formula	case	theory	remark	result
amorphous InGaZnO4 (cooled at 270 K/ps)	O vacancy holding one H (charge 0; as H on metal; the missing O was bonded to 1 In, 1 Ga and 1 Zn; nearest metals Zn at 1.4 Å, Ga at 2.0 Å, In at 3.0 Å, In at 3.2 Å and Ga at 3.3 Å)	HSE06 on r2SCAN geometries	not checked against measurements; a learned potential made the glass; it may ionize in a larger cell; this form is never the stable one in HSE06	standard deviation of the whole ESR pattern from In, Ga and H hyperfine splittings 373.0 mT; standard deviation of the whole ESR pattern from In, Ga and H hyperfine splittings (without the nucleus that adds most) 141.7 mT; participation ratio of the spin (as a share of a cell of about 170 atoms) 0.046
amorphous multicomponent oxide with In, Ga and Zn cations in a mole ratio of 1:3:6	O vacancy (charge +1; the missing O was bonded to 1 Ga and 3 Zn; nearest metals Zn at 1.8 Å, Ga at 1.8 Å, Zn at 2.4 Å, Zn at 2.7 Å and Zn at 3.3 Å)	LAK on r2SCAN geometries	not checked against measurements; a learned potential made the glass; this form is never the stable one in HSE06	standard deviation of the whole ESR pattern from In, Ga and H hyperfine splittings 58.4 mT; standard deviation of the whole ESR pattern from In, Ga and H hyperfine splittings (without the nucleus that adds most) 2.5 mT; participation ratio of the spin (as a share of a cell of about 150 atoms) 0.052
amorphous In-Ga-Zn oxide (In:Ga:Zn = 1:1:4)	O vacancy (charge +1; the missing O was bonded to 1 Ga and 3 Zn; nearest metals Ga at 1.7 Å, Zn at 1.7 Å, Zn at 2.2 Å, Zn at 2.6 Å and Zn at 2.9 Å)	HSE06 on r2SCAN geometries	not checked against measurements; a learned potential made the glass; this form is never the stable one in HSE06	standard deviation of the whole ESR pattern from In, Ga and H hyperfine splittings 98.8 mT; standard deviation of the whole ESR pattern from In, Ga and H hyperfine splittings (without the nucleus that adds most) 4.6 mT; participation ratio of the spin (as a share of a cell of about 160 atoms) 0.035
amorphous In-Ga oxide (In:Ga = 1:1)	O vacancy (charge +1; the missing O was bonded to 3 Ga; nearest metals Ga at 1.9 Å, Ga at 2.1 Å, Ga at 2.3 Å, Ga at 3.3 Å and In at 3.4 Å)	LAK on r2SCAN geometries	not checked against measurements; a learned potential made the glass; the structure isn't a minimum in HSE06; it may ionize in a larger cell; this form is never the stable one in HSE06	standard deviation of the whole ESR pattern from In, Ga and H hyperfine splittings 71.2 mT; standard deviation of the whole ESR pattern from In, Ga and H hyperfine splittings (without the nucleus that adds most) 21.5 mT; participation ratio of the spin (as a share of a cell of about 180 atoms) 0.045
amorphous-phase Ga2O3	O vacancy (charge +1; the missing O was bonded to 3 Ga; nearest metals Ga at 1.7 Å, Ga at 2.3 Å, Ga at 3.1 Å, Ga at 3.3 Å and Ga at 3.6 Å)	LAK on r2SCAN geometries	not checked against measurements; a learned potential made the glass; this form is never the stable one in HSE06	standard deviation of the whole ESR pattern from In, Ga and H hyperfine splittings 170.1 mT; standard deviation of the whole ESR pattern from In, Ga and H hyperfine splittings (without the nucleus that adds most) 3.5 mT; participation ratio of the spin (as a share of a cell of about 180 atoms) 0.020
amorphous In-Zn oxide (In:Zn = 1:5)	O vacancy holding one H (charge 0; as H on metal; the missing O was bonded to 2 In and 1 Zn; nearest metals In at 2.3 Å, Zn at 2.5 Å, Zn at 2.6 Å, In at 2.7 Å and In at 2.8 Å)	r²SCAN	not checked against measurements; a learned potential made the glass; the structure isn't a minimum in HSE06; this form is never the stable one in HSE06	standard deviation of the whole ESR pattern from In, Ga and H hyperfine splittings 243.2 mT; standard deviation of the whole ESR pattern from In, Ga and H hyperfine splittings (without the nucleus that adds most) 9.9 mT; participation ratio of the spin (as a share of a cell of about 150 atoms) 0.057
amorphous multicomponent oxide with In, Ga and Zn cations in a mole ratio of 5:1:6	O vacancy (charge +1; the missing O was bonded to 1 In and 2 Zn; nearest metals Zn at 1.9 Å, Zn at 1.9 Å, In at 2.3 Å, Zn at 2.8 Å and Zn at 3.1 Å)	LAK on r2SCAN geometries	not checked against measurements; a learned potential made the glass; it may ionize in a larger cell; this form is never the stable one in HSE06	standard deviation of the whole ESR pattern from In, Ga and H hyperfine splittings 22.4 mT; standard deviation of the whole ESR pattern from In, Ga and H hyperfine splittings (without the nucleus that adds most) 16.8 mT; participation ratio of the spin (as a share of a cell of about 160 atoms) 0.083
amorphous multicomponent oxide with In, Ga and Zn cations in a mole ratio of 2:1:1	O vacancy holding two H (charge +1; as two H on metals; the missing O was bonded to 1 In, 1 Ga and 1 Zn; nearest metals Zn at 1.7 Å, Ga at 2.0 Å, In at 2.3 Å, Ga at 2.8 Å and Zn at 3.6 Å)	LAK on r2SCAN geometries	not checked against measurements; a learned potential made the glass; the structure isn't a minimum in HSE06; this form is never the stable one in HSE06	standard deviation of the whole ESR pattern from In, Ga and H hyperfine splittings 16.7 mT; standard deviation of the whole ESR pattern from In, Ga and H hyperfine splittings (without the nucleus that adds most) 12.1 mT; participation ratio of the spin (as a share of a cell of about 170 atoms) 0.056
amorphous Ga-Zn-O with Ga:Zn = 1:5	O vacancy (charge +1; the missing O was bonded to 4 Zn; nearest metals Zn at 1.8 Å, Zn at 1.9 Å, Zn at 2.0 Å, Zn at 2.4 Å and Zn at 3.1 Å)	r²SCAN	not checked against measurements; a learned potential made the glass; this form is never the stable one in HSE06	standard deviation of the whole ESR pattern from In, Ga and H hyperfine splittings 1.6 mT; standard deviation of the whole ESR pattern from In, Ga and H hyperfine splittings (without the nucleus that adds most) 1.2 mT; participation ratio of the spin (as a share of a cell of about 150 atoms) 0.067
amorphous multicomponent oxide with In, Ga and Zn cations in a mole ratio of 1:3:2	O vacancy (charge +1; the missing O was bonded to 2 In, 1 Ga and 1 Zn; nearest metals In at 1.7 Å, Ga at 1.8 Å, Zn at 2.6 Å, In at 2.6 Å and Ga at 3.7 Å)	HSE06 on r2SCAN geometries	not checked against measurements; a learned potential made the glass; this form is never the stable one in HSE06	standard deviation of the whole ESR pattern from In, Ga and H hyperfine splittings 326.2 mT; standard deviation of the whole ESR pattern from In, Ga and H hyperfine splittings (without the nucleus that adds most) 8.7 mT; participation ratio of the spin (as a share of a cell of about 170 atoms) 0.043
amorphous multicomponent oxide with In, Ga and Zn cations in a mole ratio of 1:4:1	O vacancy holding one H (charge 0; with one electron trapped on metals)	r²SCAN	not checked against measurements; a learned potential made the glass; such forms are almost never the stable ones; some sites may ionize in a larger cell; some sites aren't minima in HSE06	standard deviation of the whole ESR pattern from In, Ga and H hyperfine splittings (mean over 8 sites) 167.9 mT; standard deviation of the whole ESR pattern from In, Ga and H hyperfine splittings (lowest of 8 sites) 70.2 mT; standard deviation of the whole ESR pattern from In, Ga and H hyperfine splittings (highest of 8 sites) 515.1 mT; scatter (1σ) of the standard deviation of the whole ESR pattern from In, Ga and H hyperfine splittings (over 8 sites) 144.6 mT
amorphous Ga-Zn-O with Ga:Zn = 2:1	interstitial H (charge 0; as H on metal; nearest metals Zn at 1.8 Å, Zn at 1.9 Å, Zn at 2.8 Å, Zn at 3.1 Å and Ga at 3.3 Å)	HSE06 on r2SCAN geometries	not checked against measurements; a learned potential made the glass; this form is never the stable one in HSE06	standard deviation of the whole ESR pattern from In, Ga and H hyperfine splittings 18.1 mT; standard deviation of the whole ESR pattern from In, Ga and H hyperfine splittings (without the nucleus that adds most) 0.6 mT; participation ratio of the spin (as a share of a cell of about 170 atoms) 0.026
amorphous In-Zn-O with In:Zn = 1:1	O vacancy (charge +1; the missing O was bonded to 4 In; nearest metals In at 2.1 Å, In at 2.3 Å, In at 2.4 Å, In at 2.4 Å and Zn at 3.3 Å)	r²SCAN	not checked against measurements; a learned potential made the glass; it may ionize in a larger cell; this form is never the stable one in HSE06	standard deviation of the whole ESR pattern from In, Ga and H hyperfine splittings 195.8 mT; standard deviation of the whole ESR pattern from In, Ga and H hyperfine splittings (without the nucleus that adds most) 70.3 mT; participation ratio of the spin (as a share of a cell of about 160 atoms) 0.132
amorphous Ga-Zn-O with Ga:Zn = 1:1	O vacancy holding one H (charge 0; as H on metal; the missing O was bonded to 2 Ga and 1 Zn; nearest metals Zn at 1.9 Å, Ga at 1.9 Å, Ga at 2.3 Å, Zn at 3.3 Å and Ga at 3.3 Å)	LAK on r2SCAN geometries	not checked against measurements; a learned potential made the glass; this form is never the stable one in HSE06	standard deviation of the whole ESR pattern from In, Ga and H hyperfine splittings 45.8 mT; standard deviation of the whole ESR pattern from In, Ga and H hyperfine splittings (without the nucleus that adds most) 19.5 mT; participation ratio of the spin (as a share of a cell of about 160 atoms) 0.053
amorphous In-Ga-O with In:Ga = 1:2	O vacancy (charge +1; the missing O was bonded to 1 In and 3 Ga; nearest metals Ga at 1.8 Å, Ga at 1.8 Å, Ga at 2.3 Å, In at 2.8 Å and Ga at 3.1 Å)	r²SCAN	not checked against measurements; a learned potential made the glass; this form is never the stable one in HSE06	standard deviation of the whole ESR pattern from In, Ga and H hyperfine splittings 87.3 mT; standard deviation of the whole ESR pattern from In, Ga and H hyperfine splittings (without the nucleus that adds most) 20.3 mT; participation ratio of the spin (as a share of a cell of about 180 atoms) 0.036
amorphous In-Zn-O with In:Zn = 1:2	O vacancy (charge +1; the missing O was bonded to 2 In and 1 Zn; nearest metals Zn at 1.7 Å, In at 2.1 Å, In at 2.1 Å, Zn at 2.9 Å and Zn at 3.2 Å)	r²SCAN	not checked against measurements; a learned potential made the glass; this form is never the stable one in HSE06	standard deviation of the whole ESR pattern from In, Ga and H hyperfine splittings 69.7 mT; standard deviation of the whole ESR pattern from In, Ga and H hyperfine splittings (without the nucleus that adds most) 13.0 mT; participation ratio of the spin (as a share of a cell of about 160 atoms) 0.095
amorphous multicomponent oxide with In, Ga and Zn cations in a mole ratio of 3:1:1	O vacancy holding one H (charge 0; as H on metal; the missing O was bonded to 3 In; nearest metals In at 2.0 Å, In at 2.1 Å, In at 2.1 Å, Ga at 3.5 Å and In at 3.8 Å)	LAK on r2SCAN geometries	not checked against measurements; a learned potential made the glass; it may ionize in a larger cell; this form is never the stable one in HSE06	standard deviation of the whole ESR pattern from In, Ga and H hyperfine splittings 496.5 mT; standard deviation of the whole ESR pattern from In, Ga and H hyperfine splittings (without the nucleus that adds most) 25.4 mT; participation ratio of the spin (as a share of a cell of about 170 atoms) 0.034
amorphous In-Ga-Zn oxide (In:Ga:Zn = 2:1:2)	O vacancy (charge +1; the missing O was bonded to 2 Ga and 1 Zn; nearest metals Ga at 1.6 Å, Zn at 2.2 Å, Ga at 2.7 Å, Zn at 2.9 Å and Ga at 3.4 Å)	LAK on r2SCAN geometries	not checked against measurements; a learned potential made the glass; this form is never the stable one in HSE06	standard deviation of the whole ESR pattern from In, Ga and H hyperfine splittings 98.2 mT; standard deviation of the whole ESR pattern from In, Ga and H hyperfine splittings (without the nucleus that adds most) 5.6 mT; participation ratio of the spin (as a share of a cell of about 160 atoms) 0.037
amorphous In-Ga oxide (In:Ga = 1:5)	O vacancy holding one H (charge 0; as H on metal; the missing O was bonded to 3 Ga; nearest metals Ga at 1.8 Å, Ga at 2.0 Å, Ga at 2.7 Å, Ga at 3.1 Å and Ga at 3.4 Å)	HSE06 on r2SCAN geometries	not checked against measurements; a learned potential made the glass; this form is never the stable one in HSE06	standard deviation of the whole ESR pattern from In, Ga and H hyperfine splittings 116.4 mT; standard deviation of the whole ESR pattern from In, Ga and H hyperfine splittings (without the nucleus that adds most) 21.3 mT; participation ratio of the spin (as a share of a cell of about 180 atoms) 0.024
amorphous Ga-Zn-O with Ga:Zn = 1:2	O vacancy (charge +1; the missing O was bonded to 2 Ga and 2 Zn; nearest metals Ga at 1.7 Å, Zn at 2.4 Å, Zn at 2.7 Å, Ga at 2.9 Å and Zn at 3.3 Å)	HSE06 on r2SCAN geometries	not checked against measurements; a learned potential made the glass; it may ionize in a larger cell; this form is never the stable one in HSE06	standard deviation of the whole ESR pattern from In, Ga and H hyperfine splittings 151.0 mT; standard deviation of the whole ESR pattern from In, Ga and H hyperfine splittings (without the nucleus that adds most) 1.4 mT; participation ratio of the spin (as a share of a cell of about 160 atoms) 0.021
amorphous In-Zn-O with In:Zn = 5:1	O vacancy holding one H (charge 0; as H on metal; the missing O was bonded to 3 In and 1 Zn; nearest metals Zn at 2.1 Å, In at 2.1 Å, In at 2.2 Å, In at 2.4 Å and In at 3.4 Å)	HSE06 on r2SCAN geometries	not checked against measurements; a learned potential made the glass; it may ionize in a larger cell; this form is never the stable one in HSE06	standard deviation of the whole ESR pattern from In, Ga and H hyperfine splittings 454.3 mT; standard deviation of the whole ESR pattern from In, Ga and H hyperfine splittings (without the nucleus that adds most) 12.6 mT; participation ratio of the spin (as a share of a cell of about 170 atoms) 0.032
amorphous multicomponent oxide with In, Ga and Zn cations in a mole ratio of 1:2:1	O vacancy (charge +1; the missing O was bonded to 1 In, 1 Ga and 1 Zn; nearest metals Ga at 2.0 Å, Zn at 2.0 Å, In at 2.9 Å, Ga at 3.1 Å and Ga at 3.2 Å)	HSE06 on r2SCAN geometries	not checked against measurements; a learned potential made the glass; this form is never the stable one in HSE06	standard deviation of the whole ESR pattern from In, Ga and H hyperfine splittings 75.5 mT; standard deviation of the whole ESR pattern from In, Ga and H hyperfine splittings (without the nucleus that adds most) 11.0 mT; participation ratio of the spin (as a share of a cell of about 170 atoms) 0.031
amorphous In-Ga-O with In:Ga = 2:1	O vacancy (charge +1)	LAK on r2SCAN geometries	not checked against measurements; a learned potential made the glass; such forms are almost never the stable ones; most sites may ionize in a larger cell; some sites aren't minima in HSE06	standard deviation of the whole ESR pattern from In, Ga and H hyperfine splittings (mean over 15 sites) 202.1 mT; standard deviation of the whole ESR pattern from In, Ga and H hyperfine splittings (lowest of 15 sites) 66.5 mT; standard deviation of the whole ESR pattern from In, Ga and H hyperfine splittings (highest of 15 sites) 437.5 mT; scatter (1σ) of the standard deviation of the whole ESR pattern from In, Ga and H hyperfine splittings (over 15 sites) 113.1 mT
amorphous In-Zn oxide (In:Zn = 1:3)	interstitial H (charge 0; as H on metal; nearest metals Zn at 1.7 Å, Zn at 1.8 Å, Zn at 2.5 Å, Zn at 2.8 Å and Zn at 2.8 Å)	r²SCAN	not checked against measurements; a learned potential made the glass; the structure isn't a minimum in HSE06; this form is never the stable one in HSE06	standard deviation of the whole ESR pattern from In, Ga and H hyperfine splittings 12.8 mT; standard deviation of the whole ESR pattern from In, Ga and H hyperfine splittings (without the nucleus that adds most) 3.9 mT; participation ratio of the spin (as a share of a cell of about 150 atoms) 0.075